First-principles data

GeSb2Se4, 2D slab, +1% uniaxial strain in its plane, at right angles to a shortest lattice vector / HSEsol / calculated smallest valence-to-conduction band gap at the same k-point 0.569 eV
rhombohedral K4AlTaCl12 (R-3m) / AM05 / calculated smallest valence-to-conduction band gap at the same k-point 1.149 eV
tetragonal ordered Sn0.0625Ge0.0625Si0.875 (P-42m), -1.6% biaxial strain in the (001) plane / HSE06@PBE / calculated smallest valence-to-conduction band gap at the same k-point 0.746 eV
hexagonal AlB7N8 (P-6m2) / r²SCAN+rVV10 / calculated smallest valence-to-conduction band gap at the same k-point 3.895 eV